[DFT-HSE06] F6 Ra1 Sr2 (I4/mmm), (100) surface, d_slab = 6.3 Å: calculated energy gap = 6.8 eV
[DFT-PBEsol] lithium aluminum disulfide (I-42d): calculated energy gap = 3.4 eV
[optPBE-vdW] CoOs3Ga (Cm): calculated energy gap = 0.0 eV
[HISS] Cu2 Hf1 S1 Se2 (C2/m), (001) surface, d_slab = 6.6 Å: calculated energy gap = 1.7 eV